Calculated properties

Compound, Symmetry, Case, Method, net magnetic moment μ [μB/atom]
Cl6CsNiRh, "P-31m, #162", under +4.5% shear between [11-20] and [1-100], B1WC, 0.22